Compound & Space group & System & experimental value & Functional & Remark & Result \\
\hline
thermal ALD of Rh on Rh(111) from Rh(Me-amd)(CO)2, then O2, then H2 & - & doses: 10 Pa for 2 s then 100 Pa for 10 s then 100 Pa for 10 s, with 5 s purges, Me-amd: N,N'-dimethylacetamidinate & - & a mean-field microkinetic model on RPBE//rev-vdW-DF2 (worse than guessing on published processes) & this model missed its lab check; depends on steps whose barriers are unknown; the model has no sink for the precursor's carbon, so any that stays limits growth; unlimited, CVD-like growth from an endless supply of gas & net Rh atom uptake per ALD cycle at 100 °C 0.81 atoms/nm² \\
bare W(110) surface & - & ordered monolayer of the phosphonic acid C12H11O3P (R-PO(OH)2 → RPO3H* + ½ H2, R = biphenyl-4-yl), packing density 4.72 molecules/nm², 2 per supercell & - & BEEF-vdW on rev-vdW-DF2 geometries & this kind of calculation missed its lab check; such changes were mostly too negative & Φ_coated − Φ_uncoated -2.56 eV \\
a-SiC:H with 42 at.% H (modeled as Si40C44H60) & - & reaction Si-H + HCl → Si-Cl + H2 of one molecule with one Si-H bond, one representative site, reacting bond 1.48 Å, attacked Si coordinated by H (1.48 Å) and 3 C (1.92, 1.93, 2.03 Å), leaving H by 1 Si & - & transition-state theory on r2SCAN+rVV10 & not checked against measurements; the glass is a bond-switching model; no tunnelling or back reaction & log10 of the pre-exponential factor in s⁻¹ at 25 °C, including the zero-point contribution 13.6; log10 of the first-order rate constant in s⁻¹ at 400 °C for a molecule adjacent to the bond 2.1; common logarithm of the rate per bond in s⁻¹ at sorption equilibrium with 1 bar of gas at 400 °C -7.5; log10 of the pre-exponential factor in s⁻¹ at 400 °C, including the zero-point contribution 13.4; log10 of the first-order rate constant in s⁻¹ at 900 °C for a molecule adjacent to the bond 7.0; common logarithm of the rate per bond in s⁻¹ at sorption equilibrium with 1 bar of gas at 900 °C -1.6 \\
amorphous oxide with a metal composition of In:Ga:Zn = 3:1:2 & - & H atom (neighbours Ga at 1.67 Å (which has 3 O), In at 2.09 Å (4 O), In at 2.43 Å (5 O); nearest O at 2.52 and 2.60 Å) at an O vacancy holding one H (charge 0; as H on metal; the missing O was bonded to 3 In and 1 Ga; nearest metals In at 2.0 Å, Ga at 2.1 Å, In at 2.2 Å, In at 2.3 Å and Zn at 3.2 Å) & - & DFT-r2SCAN & a learned potential made the glass; it may ionize in a larger cell; this form is never the stable one in HSE06 & spin-up minus spin-down s-electron count in the atomic PAW sphere 0.026 electrons \\
CH3N(CH3)CH2CHCH2 adsorbate on the Ni/Si-terminated NiSi(111) facet & - & - & - & r2SCAN+rVV10//rev-vdW-DF2 & the same calculation in rev-vdW-DF2 missed its lab check & adsorption energy E_ads (negative = bound) -2.73 eV; formation energy referenced to gas-phase CH4, NH3 and H2 3.27 eV \\
Sn-doped InGaZnO4 (R3m, 6.25% of In sites, 7.7×10²⁰ cm⁻³) & - & crystal with separate Ga and Zn layers, neutral dopants in a periodic supercell, undoped r2SCAN lattice parameters, without SOC & - & DFT-r2SCAN & the same calculation in HSE06 missed its lab check & calculated change in Eg on adding as many electrons to the undoped host in jellium -0.001 eV; optical gap widening in a charged cell of the undoped host with as many extra electrons and a uniform positive background 1.007 eV; m*e,opt of the undoped host at matched carrier density with jellium compensation 0.390 m0; unscreened plasma frequency of the undoped host with the same number of electrons in a jellium background 1.65 eV \\
face-centered cubic Pb & - & - & electron–phonon coupling constant 1.55 (approximate) & RPBE & not checked against measurements; the lattice has imaginary phonons at 295 K in one or more functionals & λe-ph 1.25; transport electron-phonon coupling constant λtr 1.07; Allen-Dynes logarithmic average phonon frequency 4.94 meV \\
AlN (aluminum nitride) & - & Ru_Al, total magnetic moment 2 μB for q = -1 and 3 μB for q = -2 & - & DD-r2SCAN & the spin is unsure; a lower electronic state was found; such values missed their lab check & emission bandwidth at 0 K for electron capture by a center of charge -1 0.45 eV \\
a-HfO2 with an OH site density of 6.7 sites/nm² & - & reaction SiMe3(NEt2) → SiMe3* + NEt2* (SiMe3(NEt2) = (diethylamino)trimethylsilane), in-plane cell area 1.19 nm² & - & HSE06-D3(BJ)//r2SCAN+rVV10 & r2SCAN+rVV10 missed its lab check on barriers; one patch of a glass that a learned potential made & activation barrier relative to the adsorbed state 1.61 eV; ETS relative to the separated reactants 0.37 eV \\
N on Se's site in free-standing monolayer MoSSe (Janus 2H) & - & - & - & dielectric-dependent range-separated hybrid r2SCAN & - & most positive stable charge state 1 e; minimum stable defect charge q_min -1 e \\
SrTiO3 with the perovskite structure & - & (110) epitaxy on SrNbO3, misfit fully accommodated elastically, film symmetry Cc & - & r2SCAN+rVV10 & not checked against measurements & average bond length dav of Sr 2.769 Å; shortest nearest-neighbour bond length at Sr sites 2.622 Å; effective coordination number of Sr 11.2; maximum atomic displacement of Sr relative to its ideal position 0.16 Å; average bond length dav of Ti 1.946 Å; shortest nearest-neighbour bond length at Ti sites 1.862 Å \\
RuCp2 adsorbed on bare bixbyite Y2O3(111) & - & coverage 0.52 per nm², intact & - & r2SCAN+rVV10 & - & Bader charge on the adsorbate (net, positive for electron loss) -0.01 e; ΔE_vac on adsorption -0.54 eV \\
gas-phase reaction Bi(OMe)3 + H2O → Bi(OH)(OMe)2 + MeOH & - & - & - & transition-state theory on ωB97M-V//PBE0-D3(BJ) & not checked against measurements; the barrier from the reactants' complex may be much higher & log10 k_eff (s⁻¹) per molecule at 100 Pa co-reactant pressure and 200 °C 0.3; log10 k_eff (s⁻¹) per molecule at 100 Pa co-reactant pressure and 300 °C 0.7; log10 k_eff (s⁻¹) per molecule at 100 Pa co-reactant pressure and 400 °C 0.9 \\
amorphous In-Ga-Zn oxide (In:Ga:Zn = 4:2:3) & - & O atom (bonded to 2 In, 1 Ga and 1 Zn; 3.96 Å from the defect) at an O vacancy holding one H (charge +1; as H on metal; the missing O was bonded to 2 In and 1 Zn; nearest metals In at 2.0 Å, Zn at 2.1 Å, In at 2.1 Å, Ga at 3.5 Å and In at 3.5 Å) & - & DFT-r2SCAN & not checked against measurements; a learned potential made the glass; without the cell's charged background, about 0.2 eV higher per unit of positive charge; with the core hole its sign may differ & initial-state O 1s core-level binding energy shift relative to the O average in the defect-free film 0.74 eV; initial-state chemical shift of the O 1s XPS binding energy from the same atom's defect-free value 0.02 eV \\
reaction H2O* + I* → HI* + OH* on Al-terminated Al3Ta(110) & - & - & - & RPBE//rev-vdW-DF2 & not checked against measurements & reaction energy with each species adsorbed separately 0.61 eV \\
the gas-phase dissociative ionization e⁻ + WFCl4 → WCl4 + F⁺ + 2 e⁻ & - & - & - & r2SCAN-D4//ωB97X-D3(BJ) & not checked against measurements & thermochemical threshold Eth(0 K) 22.02 eV \\
Mo(110) surface with a 1/2 ML (2×1) oxygen overlayer in threefold sites & - & surface Mo atom (bonded to O and 10 Mo, and to O of the adsorbate; 1.1 Å below the adsorbate-free surface's top heavy atom) beside intact adsorbed H2O, at a coverage of 0.89/nm² & - & RPBE ΔSCF on r2SCAN+rVV10 geometries & - & BE(Mo 3d5/2) relative to the Fermi edge with single-line experimental calibration 228.11 eV; ΔBE(Mo 3d5/2) vs. the substrate peak 0.21 eV \\
Gd substituting for Zr at the 180° domain wall on (010) in ferroelectric orthorhombic (Pca2_1) ZrO2 & - & DW type: tetragonal pattern conserved with no polar-layer offset, charge: -1, defect position in nonpolar parent cell: (0, 0, 0), DW area per defect: 54 Å², DW motion: O stays in its cation tetrahedron & - & PBEsol on r2SCAN+rVV10 geometries & not checked against measurements & pristine-wall migration barrier for the same area of wall 0.098 eV \\
a-SiO2 (F coverage: 4.1 nm⁻²) & - & full inhibitor layer of (dimethylamino)trimethylsilane (bound by SiMe3(NMe2) → SiC3H9* + C2H6N*, opening a bond of the surface), lateral cell area 1.45 nm², 0.7 molecules per square nanometre & - & r2SCAN+rVV10 & one edge is a state of the slab's back; one more molecule would fit; one patch of a glass that a learned potential made; sensitive to the site; the slab has a lower form; this layer may not form & top of the occupied states of the slab on the absolute (vacuum) energy scale -5.85 eV; lowest unoccupied state of the slab, referenced to vacuum -1.73 eV \\
a-Al2O3 with an OH site density of 7.2 sites/nm² & - & reaction O-H* + MoCp2H2 → O-MoH2(C5H5)* + CpH (MoCp2H2 = bis(cyclopentadienyl)dihydridomolybdenum) at a full inhibitor layer of acetic acid (bound by AcOH + OH* → C2H3O2* + H2O; 5.4 per nm²), less one molecule per cell,, in-plane cell area 1.11 nm² & - & r2SCAN+rVV10 & not checked against measurements; one patch of a glass that a learned potential made; the reference layer relaxed to a lower form; the slab has a lower form & reaction energy before product desorption, relative to the separated reactants 2.33 eV \\
neutral P atom interacting with a neutral Tc atom in vacuum & - & lowest-energy state found, separate α and β spatial orbitals & - & scalar-relativistic Hartree-Fock & unlike r2SCAN's & net number of unpaired electrons at 0.4 Å 2; net number of unpaired electrons at 0.45 Å 2; net number of unpaired electrons at 0.5 Å 2; net number of unpaired electrons at 1 Å 2; net number of unpaired electrons at 1.2 Å 2; net number of unpaired electrons at 1.4 Å 4 \\
intermediate of the gas-phase ligand exchange Mo(N(CH3)2)4 + BH3 → MoH(N(CH3)2)3 + BH2N(CH3)2 & - & singlet state, old and new bonds both present & - & ωB97X-V & - & B–N distance (bond formed in the reaction) 1.57 Å; B–N Mayer BO (bond made in the reaction) 0.72 \\
hexagonal Ba-Au compound BaAu5 & P6/mmm & structure optimized with r2SCAN & - & DFT-r2SCAN & - & ballistic-limit conductance per cross-sectional area, current crossing the (0001) plane 0.687 ×10¹⁵ S/m²; ballistic-limit conductance per cross-sectional area, current crossing the (10-10) plane 0.445 ×10¹⁵ S/m²; ballistic-limit conductance per cross-sectional area, current crossing the (11-20) plane 0.466 ×10¹⁵ S/m²; ballistic-limit conductance per cross-sectional area, current crossing the (10-11) plane 0.632 ×10¹⁵ S/m² \\
neutral Ne atom interacting with a neutral Au atom in vacuum & - & lowest state identified, atoms colliding head-on, vs. initial relative kinetic energy & - & scalar-relativistic ωB97M-V & not checked against measurements & r_min at 1000 eV 0.529 Å; r_min at 3000 eV 0.3612 Å \\
Al5 cluster adsorbed on clean GaN(10-10) & - & lowest-energy isomer identified, without surface reaction & - & rev-vdW-DF2 & the same calculation in r2SCAN+rVV10 missed its lab check & island binding energy per atom with respect to well-separated adatoms (> 0 if bound) 0.62 eV; formation energy per metal atom (reference: bulk metal) -0.17 eV; Eb = (E_slab + n E_atom − E_cluster/slab)/n 3.52 eV; fragmentation energy into adsorbed clusters of 3 and 2 atoms 1.36 eV \\
clean amorphous InGaZnO4 & - & N atom (bonded to 2 C and Hf, and to Ga of the surface) of intact adsorbed HfCp(NMe2)3, at a coverage of 0.86/nm² & - & r2SCAN ΔSCF on r2SCAN+rVV10 geometries & its lab check passed, but had no case like this; one small patch, and a learned potential made the glass & N 1s XPS binding energy referred to the vacuum level of the surface before adsorption and calibrated to a single measured peak 404.13 eV \\
the gas-phase reaction InH3(NHMe2) → InH3 + HNMe2 & - & - & - & a collision-limit estimate on ωB97M(2)//PBE0-D3(BJ) & not checked against measurements & log₁₀ of the upper-bound high-pressure-limit rate coefficient in s⁻¹ at 200 °C 6.9; log₁₀ of the upper-bound high-pressure-limit rate coefficient in s⁻¹ at 300 °C 8.6; log₁₀ of the upper-bound high-pressure-limit rate coefficient in s⁻¹ at 400 °C 9.8 \\
S substituting for Ti at the (131) twin boundary in C54 TiSi2 & - & 1.37 solute atoms nm⁻², cell setting with a shortest and c longest & - & r2SCAN + Landauer transport & this method missed its lab check on pure metals' clean boundaries; may not be converged & segregation-induced change in GB specific resistance -0.050 fΩ m²; areal resistance 1.89 fΩ m²; average electron reflection coefficient 54.1 %; Landauer conductance per unit cross-sectional area 0.2864 ×10¹⁵ S/m² \\
TiB2 & P6/mmm & W migration by the interstitial mechanism & - & optB86b-vdW on r2SCAN geometries & not checked against measurements; may not be converged with the cell's size & E_sol of W at the highest saddle point (μ_W = E_bulk) 14.43 eV \\
gaseous Zn(allyl)Cl & - & name: (allyl)chlorozinc & - & B2GP-PLYP-D3(BJ)//ωB97X-D3(BJ) & not checked against measurements & vertical ionisation energy (VIE) 9.08 eV; IE_ad 8.57 eV; adiabatic electron affinity (AEA) 0.45 eV; first VDE of the corresponding monoanion 1.47 eV \\
near-interface Ga dangling bond with three N back-bonds at Si3N4 on both polar faces of Al0.25Ga0.75N & - & 0.6 Å into the Al0.25Ga0.75N from interface 1, the metal face, (0001), of Al0.25Ga0.75N against Si3N4, total charge 0, reaction: Ga-H + H′2 → Ga-H′ + HH′ & - & DFT-HSE06 & one path at one site in one model; the bonds that change differ from those named; not checked against measurements & forward reaction barrier 0.91 eV; back-reaction barrier, Eb,rev 0.91 eV; energy change of the reaction (products minus reactants) 0.00 eV \\
distorted cubic TaN(100) without adsorbates & - & C atom (bonded to 3 H and Si; one of 3 alike) of intact adsorbed SiMe3(NMe2), at a coverage of 0.65/nm² & - & PBEsol ΔSCF on r2SCAN+rVV10 geometries & not checked against measurements; the thin slab distorts; the surface is metastable, as it has a lower form; the slab is probably too thin, so it may be 0.4 eV off; at best metastable, as a reacted form is lower; the hole is probably overscreened in this small cell & C 1s BE shift from C attached to 3 H and one Si in TMSDMA vapor, after addition of the adsorbate-free substrate's work function -0.96 eV \\